r2SCAN+rVV10 run on V_O+NH defect near the interface of a-SiO2 on single-layer MoS2, z = 1.8 Å into amorphous SiO2, with z = 0 at interface 1 (remark: one site in one model; not checked against measurements) finished: passivation reaction energy (negative if exothermic) exchanging atoms with N2 molecules and H2 molecules (Fermi level at mid-gap of monolayer MoS2) = -3.51 eV, passivation reaction energy (negative if exothermic) from NH3, releasing H2 (Fermi level at mid-gap of monolayer MoS2) = -2.51 eV